Calculated properties

With PBEsol+DMFT, we obtain for W2RuPt [P4/mmm] a largest persistent d-electron local moment in the paramagnet of 0.057 μB, a maximum short-time (τ = 0) d-shell moment of 1.512 μB and an effective mass enhancement of 1.044. Calculations on AlB2-type TiB2 [P6/mmm] with PBEsol+DMFT yield a largest persistent d-electron local moment in the paramagnet of 0.041 μB, a maximum short-time (τ = 0) d-shell moment of 1.552 μB and an effective mass enhancement of 1.085. Calculations on Ni2MnCu [C2/c] with PBEsol+DMFT (remark: not the ground state) yield a largest persistent d-electron local moment in the paramagnet of 3.508 μB and a maximum short-time (τ = 0) d-shell moment of 3.667 μB. With PBEsol+DMFT, we obtain for hcp Fe [P6_3/mmc] a largest persistent d-electron local moment in the paramagnet of 0.313 μB, a maximum short-time (τ = 0) d-shell moment of 1.855 μB and an effective mass enhancement of 1.546. Calculations on L12 Ni3Sn [Pm-3m] with PBEsol+DMFT yield a largest persistent d-electron local moment in the paramagnet of 0.092 μB, a maximum short-time (τ = 0) d-shell moment of 0.985 μB and an effective mass enhancement of 1.598. With PBEsol+DMFT, we obtain for Mn3FeAg2Al6 [I4mm] a largest persistent d-electron local moment in the paramagnet of 2.174 μB and a maximum short-time (τ = 0) d-shell moment of 2.690 μB. Calculations on Co4AlIn2Ge [Pmmm] with PBEsol+DMFT yield a largest persistent d-electron local moment in the paramagnet of 0.401 μB, a maximum short-time (τ = 0) d-shell moment of 1.397 μB and an effective mass enhancement of 1.738. Calculations on InGaAlVAs4 [Pm] (ε_[100] = +0.8%, uniaxial) with PBEsol+DMFT yield a largest persistent d-electron local moment in the paramagnet of 2.213 μB and a maximum short-time (τ = 0) d-shell moment of 2.578 μB. Calculations on Ni2VSi3 [P-4m2] with PBEsol+DMFT yield a largest persistent d-electron local moment in the paramagnet of 0.612 μB, a maximum short-time (τ = 0) d-shell moment of 1.988 μB and an effective mass enhancement of 1.449. Calculations on FeAl2Si [P6_3/mmc] with PBEsol+DMFT yield a largest persistent d-electron local moment in the paramagnet of 0.114 μB, a maximum short-time (τ = 0) d-shell moment of 1.597 μB and an effective mass enhancement of 1.157. Calculations on Ta2MoSe4Te2 [P3m1] (-3.6% strain along the [11-20] axis, no transverse cell relaxation) with PBEsol+DMFT yield a largest persistent d-electron local moment in the paramagnet of 0.089 μB, a maximum short-time (τ = 0) d-shell moment of 1.789 μB and an effective mass enhancement of 1.009. Calculations on ScNbCo4 [F-43m] ((110)-plane biaxial strain: +2%) with PBEsol+DMFT yield a largest persistent d-electron local moment in the paramagnet of 0.271 μB, a maximum short-time (τ = 0) d-shell moment of 1.778 μB and an effective mass enhancement of 1.456. With PBEsol+DMFT, we obtain for NbGa [Cmcm] a largest persistent d-electron local moment in the paramagnet of 0.031 μB, a maximum short-time (τ = 0) d-shell moment of 1.735 μB and an effective mass enhancement of 1.109. Calculations on Co4PtNi [P6/mmm] (at 12 GPa) with PBEsol+DMFT yield a largest persistent d-electron local moment in the paramagnet of 1.038 μB, a maximum short-time (τ = 0) d-shell moment of 1.688 μB and an effective mass enhancement of 2.581. With PBEsol+DMFT, we obtain for Ni2Zn2Ge [P-3m1] a largest persistent d-electron local moment in the paramagnet of 0.049 μB, a maximum short-time (τ = 0) d-shell moment of 0.932 μB and an effective mass enhancement of 1.157. With PBEsol+DMFT, we obtain for Co3NiTe8 [R-3] a largest persistent d-electron local moment in the paramagnet of 0.299 μB, a maximum short-time (τ = 0) d-shell moment of 1.392 μB and an effective mass enhancement of 1.440.